Simulation summary

- Fe6Ga2N (P4/mmm), S at the N position, 1 in 4: HSE12s net spin magnetization integrated over the cell 71.17 μ_B, largest local magnetic moment (spin contribution) 3.364 μ_B
- MoSSe (P3m1), Bi at the Se position (site 3 of 3), 1 in 12: rev-vdW-DF2 (remark: doubtful: the moment doesn't fit the electron count, so bands are partly filled on this k-mesh) net spin magnetization integrated over the cell 0.686 μ_B, largest local magnetic moment (spin contribution) 0.089 μ_B